DFT results

[HSE06] aluminum nitride, molybdenum at the aluminum position, charge +1, spin 1, about C3v symmetry, nucleus: N with 3 Al at 1.90 to 1.92 Å and 1 Mo at 1.96 Å, 1.96 Å from the atom with the most spin, mean of 3 alike: isotropic ¹⁴N hyperfine coupling a = -1.84 MHz, axial ¹⁴N hyperfine coupling b (A∥ = a + 2b) = 1.31 MHz, quadrupole coupling eQVzz/h of ¹⁴N = -0.48 MHz, field-gradient asymmetry η = 0.53, net spin on the atom (in its Voronoi cell) = 0.069 electrons, net s spin on the atom (in its PAW sphere) = -0.001 electrons